{"formula": "trigonal zirconium disulfide", "sg": "P-3m1, No. 164", "expt.": "static permittivity 34.5 (CdI2 type, in the basal plane, 298 K, infrared reflectance)", "xc": "HSE06+D3", "static dielectric constant ε_0": 27.9}
{"formula": "orthorhombic Li5N4Re", "sg": "Pmmn, No. 59", "xc": "r²SCAN+rVV10", "shear modulus G [GPa]": 50, "Young's modulus [GPa]": 124}
{"formula": "orthorhombic Ag3Au5", "sg": "Cmmm, No. 65", "case": "gap: HSE06", "xc": "Meep, on r²SCAN", "mask-induced best-focus difference between two pitches [nm]": 8.0, "dense-line contrast of the mask [%]": 97.7}
{"formula": "hexagonal Fe3GeTa2 (11-22) surface", "sg": "P63/mmc, No. 194", "xc": "r²SCAN", "surface energy per unit area [J/m^2]": 2.58}
{"formula": "orthorhombic Ge2Ir3", "sg": "Cmcm, No. 63", "xc": "r²SCAN", "formation energy [eV per atom]": -0.19}
{"formula": "orthorhombic Ni3Sb", "xc": "r²SCAN", "crystal density [g/cm3]": 9.87, "decomposition energy (negative if stable) [meV per atom]": 34, "cohesive energy per atom [eV per atom]": 4.20, "N(E_F) [per eV per atom]": 0.70}
{"formula": "tetragonal In2Ti3", "sg": "P4/m, No. 83", "xc": "r²SCAN", "crystal density [g/cm3]": 6.57, "decomposition energy (negative if stable) [meV per atom]": 16, "cohesive energy per atom [eV per atom]": 4.00, "N(E_F) [per eV per atom]": 0.50}
{"formula": "MgSb2Se4", "sg": "Cmc21", "xc": "r²SCAN+rVV10", "formation energy [eV per atom]": -0.63}
{"formula": "tetragonal Al5Zn", "sg": "P4/mmm, No. 123", "xc": "r²SCAN", "hyperbolic bandwidth [eV]": 0.00, "CIELAB chroma C*_ab": 1, "CIE 1976 lightness (L*)": 95, "a* (redness/greenness)": -1, "yellowness (b*)": -1, "plasma energy (minimum over polarisation directions) [eV]": 10.36}
{"formula": "rhombohedral I2TeY2", "sg": "R-3m, No. 166", "xc": "r²SCAN+rVV10", "V/N [Å³/atom]": 34.0}
{"formula": "monoclinic AlGa2InO6", "sg": "C2/c, No. 15", "xc": "an optimally tuned hybrid (PBE-based)", "tuned short-range Fock exchange fraction α [%]": 28.8, "WF spread Ω for the orbital used to tune the hybrid [Å²]": 0.96}
{"formula": "wurtz-stannite CdCu2S4Si", "case": "temperature: 300, mass of: Si, mass: 72.6", "xc": "Boltzmann equation in r²SCAN, with Si's mass set to 72.6", "average lattice thermal conductivity at 300 K (BTE, r2SCAN) with the atomic mass of one element changed [W/m-K]": 4.12, "lattice thermal conductivity along the most conductive direction at 300 K (BTE, r2SCAN, atomic mass of one element changed) [W/m-K]": 4.55, "lattice thermal conductivity along the least conductive direction at 300 K (BTE, r2SCAN, one element's atomic mass modified) [W/m-K]": 3.48, "κ_L,max/κ_L,min at 300 K (r²SCAN, BTE, mass of one element modified)": 1.31, "direction-averaged κ_L at 300 K without isotope scattering (r2SCAN phonon BTE, modified atomic mass for one element) [W/m-K]": 4.16, "mean fractional linewidth ⟨Γ/ω⟩ at T = 300 K from the phonon BTE (r2SCAN, one element assigned a different mass) [%]": 2.95}
{"formula": "tetragonal As4Cd2SiSn", "sg": "I-4, No. 82", "xc": "r²SCAN+rVV10", "net magnetic moment μ [μ_B/atom]": 0.00}
{"formula": "HgSc2O4", "sg": "Fd-3m", "xc": "r²SCANh", "computed electronic band gap [eV]": 2.73}
{"formula": "rhombohedral Ni4O8Sr", "sg": "R-3m, No. 166", "case": "element: Ni", "xc": "PBEsol+U+V (U and V by linear response)", "band gap calculated with PBEsol+U+V [eV]": 0.52}
{"formula": "K2NiF4-type Ba2O4Zr", "xc": "HSE", "computed electronic band gap [eV]": 4.62}